Calculated properties

Crystal; Space group; Case; Theory; Result
TiRhCoZn; F-43m; at 20 GPa; hybrid DFT (HSE06); min. optical phonon freq. at Γ (imag. as negative) 265.2 cm-1
SrGa2; P6/mmm; -; PET-OMat-S (machine-learned potential); cell volume per atom 26.4 Å³ per atom